DFT results

Within HSE06+BSE, Ba1 O3 Ti1 in R3̄ is found to have a ground-state direct-exciton binding energy of 0.993 eV, a lowest bright exciton energy of 4.354 eV and a n at 589 nm including e–h interaction of 2.227. In the lab, Ba1 O3 Ti1 (P4mm) shows a refractive index of 2.365 (at 546 nm).